DFT results

HSE06 run on ordered GeS0.2Se0.4Te0.4 (R3m, #160) finished: cell volume per atom = 24.4 Å3/atom